orthorhombic iridium monosilicide (IrSi) (space group Pnma), K_Ir defect, chemical potentials bounded by the elemental phases or spontaneous vacancy formation, competing compounds not considered by optB86b-vdW on r²SCAN geometries (remark: not checked against measurements) => solution energy (Ir-rich, K from bulk K) 4.91 eV, solution energy (Si-rich, K from bulk K) 3.61 eV